First-principles data

According to DD-RSH-CAM, a B-on-Zn substitution in cubic TeZn (No. 216) has a nearest-neighbour B–Te distance, charge state +1 of 2.32 Å, a B off-site displacement, q = +1 of 0.02 Å, a nearest-neighbour B–Zn distance, charge state -1 of 2.06 Å and a B off-site displacement, q = -1 of 1.30 Å.

At the DD-RSH-CAM level, the B(Te) defect in tellurobismuthite (Bi2Te3) (at the 6c lattice site, which has 3 bismuth and 2 tellurium atoms as neighbours (mean distance 3.36 Å)) shows a nearest-neighbour B–Te distance, charge state +3 of 2.28 Å, a B off-site displacement, q = +3 of 2.75 Å, a nearest-neighbour B–Te distance, charge state -1 of 2.30 Å, a B off-site displacement, q = -1 of 2.69 Å, a nearest-neighbour B–Bi distance, charge state -2 of 2.38 Å and a B off-site displacement, q = -2 of 0.68 Å.